crystal; method; shortest distance across [Å]; interface dipole [eV]
I4/mmm WSi2(110) on a R-3m KDyS2(10-14) substrate; r2SCAN+rVV10; 2.63; 1.03